Simulation summary

| formula | space group | case | method | theoretical band gap [eV] |
|---|---|---|---|---|
| Na2CrO4 | R-3 | +0.5% biaxial strain in the (0001) plane | DFT-PBEsol | 2.95 |